According to r²SCAN, rhombohedral Al₃LuO₆ (No. 146) has a calculated Kane energy E_P of the lowest direct interband transition of 2.74 eV.